First-principles data

1. amorphous In-Ga oxide (In:Ga = 2:1), In atom (bonded to 5 O; 3.90 Å from the defect) at interstitial H (charge +1; as a hydroxyl; nearest metals Ga at 2.5 Å, In at 2.7 Å, In at 2.8 Å, Ga at 3.1 Å and In at 3.1 Å): r²SCAN (remark: such values missed their lab check, which had only other elements; a learned potential made the glass; includes a lasting rearrangement of the glass) ¹¹⁵In quadrupolar coupling constant C_Q 178 MHz, η (EFG) 0.62
2. indium gallium oxide (amorphous, 1 In per 1 Ga), In atom (bonded to 5 O at 2.07 to 2.19 Å), defect-free, quenched sample 7: r²SCAN (remark: such values missed their lab check, which had only other elements; a learned potential made the glass) ¹¹⁵In quadrupolar coupling constant C_Q 130 MHz, η (EFG) 0.75
3. amorphous In-Ga-Zn-O (In:Ga:Zn = 2:3:1), In atom (bonded to 6 O at 2.05 to 2.30 Å), defect-free, quenched sample 4: HSE06 on r²SCAN geometries (remark: such values missed their lab check, which had only other elements; a learned potential made the glass; the sign means little, as η is near 1) ¹¹⁵In quadrupolar coupling constant C_Q -224 MHz
4. indium zinc oxide (amorphous, 1 In per 2 Zn), In atom (bonded to 6 O; 2.61 Å from the defect) at interstitial H (charge -1; as a hydroxyl; nearest metals In at 2.4 Å, Zn at 2.5 Å, Zn at 2.5 Å, In at 2.6 Å and Zn at 3.4 Å): HSE06 on r²SCAN geometries (remark: such values missed their lab check, which had only other elements; a learned potential made the glass; it may ionize in a larger cell; metals trap two of the electrons, and in HSE06 such forms are almost never as stable as charge +1) ¹¹⁵In quadrupolar coupling constant C_Q 101 MHz